Calculated properties

CsPdTe (C2/m) by SevenNet-0 (machine-learned potential) (remark: without LO-TO splitting) => highest phonon wavenumber at q = 0 (without LO–TO splitting) 189 1/cm
AuSnAs (P3m1), Bi at the Sn position, 1 of 9 replaced by HSE06 => DOS within ~0.4 eV of E_F 0.418 states/eV per atom
VRh2Pt (Ama2), (100) surface, 4.3 Å film by r²SCAN => surface formation energy 2.20 J/m2
CrIr3 (Pm-3m), (311) face, 6.8 Å thick layer by PBEsol => surface formation energy 3.54 J/m2
Ni5AlSe2 (I4/mmm) by rVV10 => minimum optical phonon frequency ω_min at the Γ point (imaginary modes negative) 83.34 1/cm
Au2Cu3Al2 (C2/m), (001) face, 18.9 Å thick layer by PET-OMAD-S (machine-learned potential) => surface formation energy 1.20 J/m2
Mo2SSe2Te, Sb substituting for Se (site 2 of 2) in a sheet, 1 in 12 by r²SCAN => theoretical maximum bandgap in the neighbourhood of the Fermi energy 1.213 eV, theoretical highest occupied to lowest unoccupied eigenvalue gap 0.000 eV
CuNiO2 (I4_122) by MACE-MPA-0 (machine-learned potential) => ΔH_mix relative to CuO (P42/mmc) and NiO (P42/mmc) -34.49 meV per atom